Task: estimate the GGA-PBEsol result for a MnCo(100) slab (Pmma) (thickness t = 11.6 Å).
Answer: average DOS within approximately ±0.2 eV of the Fermi level 1.287 states/eV per atom

Q: What does GGA-PBEsol give for a neutral missing Si atom (4-fold site) in ordered YPt2Ge0.5Si1.5 (P-4m2) (relative to the pure elements, supercell of 30 atoms)?
A: The formation energy is 1.43 eV.

Q: What does r²SCAN give for VFe2Zn3 (P4/mmm)?
A: The cell length a is 2.550 Å, the unit cell dimension c is 11.82 Å, the ρ is 7.754 g/cm^3, the avg. NN distance rNN is 2.550 Å and the mean interatomic distance between iron and its 12 nearest neighbouring atoms is 2.614 Å.

Q: What does r²SCAN give for a CoAu2AgIn(11-20) slab (P3m1) (thickness t = 8.7 Å)?
A: The net magnetization is 0.40 μB/atom.

Q: What does PET-MAD-S 1.6 (machine-learned potential) give for Hf2TiRh3 (P4/mmm)?
A: The single-crystal elastic constant C44 is 42.66 GPa, the Poisson's ratio νH in the Hill approximation is 0.412, the polycrystalline longitudinal elastic wave velocity vl is 4.116 km/s, the S-wave velocity of the polycrystalline material is 1.591 km/s and the Debye temperature from elastic wave velocities is 211.3 K.

Task: estimate the HSE result for a W substitutional on Nb in Mg4ZrNb3N8 (R-3m) (substituted fraction x = 1/6).
Answer: energy of substitution 2.16 eV

Task: estimate the HSE12 result for the (11-20) surface of CoAg (P3m1) (4.0 Å film) (remark: doubtful: it includes the strain energy of another functional's geometry).
Answer: specific surface energy 1.18 J/m2

Q: What does GGA-PBEsol give for a thin (010)-oriented layer of PtAg3 (~8 Å thick ({110} of the parent cubic lattice), outermost Ag replaced by Cd)?
A: The avg. NN distance rNN is 2.748 Å, the thickness excluding van der Waals radii is 7.260 Å and the nearest-neighbour distance from a substitution site to the rest of the slab is 2.761 Å.

Q: What does PET-OMAD-S (machine-learned potential) give for Ag3CuAl2 (P4mm)?
A: The frequency of the lowest Γ-point optical mode (negative values denote imaginary frequencies) is 58.84 cm⁻¹.

Task: estimate the WC result for MgCd3Se4 (P-43m) (remark: doubtful: it includes the strain energy of another functional's geometry).
Answer: ΔH_mix relative to CdSe (F-43m) and MgSe (F-43m) 2.105 meV per atom

Task: estimate the MS-PBEl result for a neutral missing Cu atom (11-fold site) in Ni2Cu7 (P-62m) (Ni-rich case, periodic cell with 27 atoms) (remark: doubtful: it includes the strain energy of another functional's geometry).
Answer: formation energy 0.93 eV

Q: What does HSE give for a neutral missing Ga atom (next to 3 As and 1 Sb) in In2Ga4As5Sb (C2) (24 atoms/cell)?
A: The calculated gap between the highest occupied and lowest unoccupied levels is 0.000 eV.

Task: estimate the r²SCAN result for Rb2TeN2 (C2/c).
Answer: cell length a 10.57 Å, unit-cell edge length b 6.086 Å and unit cell dimension c 10.57 Å

Q: What does GGA-PBEsol give for a RbAmO2F2(11-20) slab (R-3m) (thickness t = 4.2 Å)?
A: The specific surface energy is 0.23 J/m2.

Q: What does r²SCAN give for a Sr2MgRhO6(100) slab (I4/m) (thickness t = 8.3 Å) (remark: not the ground state)?
A: The average DOS within approximately ±0.2 eV of the Fermi level is 0.231 states/eV per atom, the spin polarization near EF is -99.77 % and the max. atomic spin moment ms is 1.099 μB.

Task: estimate the GGA-PBEsol result for a Sc substitutional on Zn (site 2 of 2) in 4H-ZnS (substituted fraction x = 1/16) (remark: doubtful: the moment doesn't fit the electron count, so bands are partly filled on this k-mesh).
Answer: total spin magnetic moment of the cell 0.889 μB and max. atomic spin moment ms 0.409 μB

Task: estimate the HLE17 result for Ca4Cu3Al (Pmm2).
Answer: average DOS within approximately ±0.4 eV of the Fermi level 0.710 states/eV per atom

Task: estimate the r²SCAN result for a Ba2SrFeO6(100) slab (I4/m) (thickness t = 8.8 Å) (remark: doubtful).
Answer: specific surface energy 1.02 J/m2

Q: What does HSE12s+SOC give for an AgSbS(100) slab (Pnma) (thickness t = 12.3 Å)?
A: The conduction band minimum below the vacuum level is 4.21 eV.

Q: What does HSE give for HfNi6Sb (P4/mmm)?
A: The average DOS within approximately ±0.4 eV of the Fermi level is 0.352 states/eV per atom.

Task: estimate the DFT-LDA result for B2 RhAl (Pm-3m).
Answer: average volume per atom 12.9 Å³ per atom

Q: What does HSE give for a Hg substitutional on In in MgPt2In (P4/mmm) (substituted fraction x = 1/8)?
A: The energy of substitution is 0.66 eV.

Task: estimate the MACE-MPA-0 (machine-learned potential) result for In2GaPSb2 (P3m1).
Answer: single-crystal elastic constant C44 19.19 GPa, Poisson's ratio νH in the Hill approximation 0.306, theoretical Vickers hardness (Hv, empirical model) 3.315 GPa, polycrystalline longitudinal elastic wave velocity vl 3.896 km/s, S-wave velocity of the polycrystalline material 2.059 km/s and Debye temperature from elastic wave velocities 218.9 K

Q: What does GGA-PBEsol give for a neutral C-on-N antisite (next to 6 Hf) in Hf3Zr2CN4 (C2/m) (30 atoms/cell)?
A: The average DOS within approximately ±0.4 eV of the Fermi level is 0.259 states/eV per atom.